Simulation summary

Cd2 Pt1 Y1 (space group Cmcm), substrate: Fe(001) by DFT (r2SCAN) => strain at the best simple match to Fe(001) 5.2 %, smallest cell that fits Fe(001) within 2% 140 Å², strain energy on Fe(001) 22.5 meV per atom